DFT results

Formula, Symmetry, Theory, Thermal pressure coefficient at room temperature (PBEsol) [MPa/K]
Yb2RhCu3, R-3m, PBEsol, 4.51